First-principles data

When Li2SnSSe2 (Imm2) is calculated with DFT-LDA, the hole mass (harmonic mean over directions) is 0.919 m_e.

When monoclinic ordered Cs0.5Rb0.5KAuSb (Pm) (under biaxial strain of -1.5% in the (001) plane) is calculated with LAK, the theoretical smallest direct gap is 1.352 eV.

We ran DFT (PBEsol) on Zr4SiGe3Te2Se2 (Fmm2) and found that its shear modulus (Hill average) is 64.59 GPa, its Young's modulus (Hill average) is 158.5 GPa, its highest zone-centre vibration of the computed cell is 304.7 cm⁻¹, its energy of mixing from Zr2Si2TeSe and Zr2Ge2TeSe in the P4mm structure is 2.905 meV/atom, its Poisson's ratio (Hill average) is 0.227 and its longitudinal speed of sound in a polycrystal is 5.070 km/s.

When orthorhombic ZnSiN2 (Pna21) (+3.6% shear strain between [001] and [100]) is calculated with MS1, the shear stress is 3.599 GPa.

We ran r2SCAN meta-GGA on TiCuGe (P-62m) and found that its volume is 14.4 Å³ per atom.

When cubic HfNiBi (F-43m) (under biaxial strain of +3% in the (110) plane) is calculated with mBEEF, the volume is 20.0 Å³ per atom.

We ran DFT (PBEsol) on orthorhombic ordered Ge0.5Si0.5O2 (Cmmm) (under biaxial strain of -0.8% in the (010) plane) and found that its energy relative to the unstrained cell is 2.800 meV/atom and its mean in-plane stress, positive in tension is -6.436 GPa.

When Sc6Bi2SbS3 (C2/m) (+0.8% uniaxial strain along [010]) is calculated with HISS, the density of states within about 0.4 eV of the Fermi level is 0.359 states/eV per atom, the energy relative to the unstrained cell is 0.516 meV/atom and the uniaxial stress, positive in tension is 0.911 GPa.

We ran rigid-ion Morse (force field) on orthorhombic Al2SnO5 (Cmcm) (remark: without LO-TO splitting) and found that its top optical phonon is 930 cm⁻¹.

We ran PET-OMat-S (machine-learned potential) on tetragonal Ti2MoNi (P4/mmm) and found that its elastic constant C44 is 24.72 GPa, its Poisson's ratio (Hill average) is 0.383, its longitudinal speed of sound in a polycrystal is 5.461 km/s, its transverse speed of sound in a polycrystal is 2.378 km/s and its elastic Debye temperature is 326.1 K.

We ran TASK on monoclinic In3P2As (Cm) and found that its hole mass (harmonic mean over directions) is 0.172 m_e.

We ran PET-MAD-S 1.6 (machine-learned potential) on orthorhombic ordered Cd0.6Hg0.4S0.8Te0.2 (Imm2) (under biaxial strain of +1.5% in the (100) plane) (remark: without LO-TO splitting) and found that its top optical phonon is 262 cm⁻¹.

When post-aragonite SrCO3 (Pmmn) is calculated with MS-PBEl, the hole mass (harmonic mean over directions) is 1.794 m_e and the energy relative to the R3m structure is 78.21 meV/atom.

When monoclinic TiRhAg (C2/c) is calculated with PET-OMat-S (machine-learned potential), the energy of formation is -0.33 eV per atom.

When monoclinic BaAu2Sn2 (P2_1/m) is calculated with optB86b-vdW (remark: doubtful), the density of states within about 0.2 eV of the Fermi level is 0.487 states/eV per atom.

When rhombohedral Pb3MgSnTe5 (R3m) is calculated with r2SCAN meta-GGA (remark: without LO-TO splitting), the top optical phonon is 199 cm⁻¹.

We ran MACE-MPA-0 (machine-learned potential) on MgRh5 (P-62m) and found that its shear modulus (Hill average) is 83.83 GPa, its Young's modulus (Hill average) is 219.6 GPa, its elastic constant C11 is 324.6 GPa, its elastic constant C12 is 138.6 GPa, its elastic constant C13 is 115.2 GPa and its elastic constant C33 is 344.7 GPa.

When SnSiO4 (P2/c) is calculated with r2SCAN meta-GGA, the volume is 9.6 Å³ per atom.

When tetragonal ordered Ge0.5Si2Sn0.5C2 (I-4) (uniaxially strained by -0.75% along [001]) is calculated with TASK, the theoretical smallest direct gap is 1.764 eV.

We ran HSE06 hybrid DFT on cubic CsYRuH6 (F-43m) and found that its theoretical band gap is 3.02 eV.

We ran MACE-MPA-0 (machine-learned potential) on hexagonal Mo2Co3Pt (P-6m2) and found that its energy of formation is 0.10 eV per atom.

When TiW2MoS2Se6 (Pmm2) is calculated with r²SCAN+D3(BJ), the density is 7.231 g/cm³, the mean distance to the nearest neighbour is 2.486 Å, the lattice constant a is 3.299 Å, the lattice constant b is 12.69 Å, the lattice constant c is 5.756 Å and the mean distance from W to its 6 nearest neighbours is 2.530 Å.

When monoclinic Ba4PdPt3Te4 (C2) is calculated with DFT (PBEsol), the density is 8.610 g/cm³, the mean distance to the nearest neighbour is 2.932 Å, the lattice constant a is 6.503 Å, the lattice constant b is 15.97 Å, the lattice constant c is 6.504 Å and the β of the conventional cell is 90.03 °.

When orthorhombic Ti3SiGe4 (Amm2) (lattice fixed to that of Sn3SiGe4) is calculated with N12, the density of states within about 0.2 eV of the Fermi level is 0.950 states/eV per atom.